| compound | space group | theory | remark | magnetic moment per atom [Bohr magnetons per atom] |
|---|---|---|---|---|
| MoPoSe2 | P-6m2 | r²SCAN+rVV10 | - | 0.00 |
| Na3HoCl6 | R3 | DFT (r2SCAN) | 4f moments left out | 0.00 |
| LiHg2Cd | Cmcm | DFT (r2SCAN) | - | 0.00 |
| ScHf3Cd4 | I4/mmm | DFT (r2SCAN) | the magnetic order is undecided | 0.10 |
| La4O4BrCl3 | P4mm | DFT (r2SCAN) | - | 0.00 |
| Cd3ZnAl8Te16 | P-4 | r²SCAN+rVV10 | - | 0.00 |
| LiSr2AgAs2 | P-6m2 | r²SCAN+rVV10 | - | 0.00 |
| KAg2NbS4 | I-42m | DFT (PBE) | - | 0.00 |
| CsBeBr3 | P63/mmc | r²SCAN+rVV10 | - | 0.00 |
| Sb2O3 | Ama2 | DFT (r2SCAN) | - | 0.00 |
| Nb2Pt2GaAl | P-4m2 | hybrid DFT (HSE06) | - | 0.00 |
| Mg2HfTiO6 | R3 | r²SCAN+rVV10 | - | 0.00 |